{"compound": "Pd located at the Σ5 (001) twist grain boundary of fcc Rh", "system": "solute coverage of one atom per 0.72 nm²", "method": "RPBE", "remark": "the same calculation in r2SCAN missed its lab check", "E_seg at the most favorable segregation site, relative to a substitutional site in bulk Rh (negative if bound) [eV]": -0.35}